Computed values

ScCo₆Ge₆ [P6̄2m, no. 189] was studied in r²SCAN, where its scandium electric field gradient (Vzz) equals -2.01 ×10²¹ V/m², its ηQ(Sc) equals 0.01, its magnitude of e²qQ/h at the Sc site equals 10.7 MHz, its position of the highest-frequency peak in the scandium NQR spectrum equals 2.30 MHz, its cobalt electric field gradient (Vzz) equals 1.38 ×10²¹ V/m² and its ηQ(Co) equals 0.32.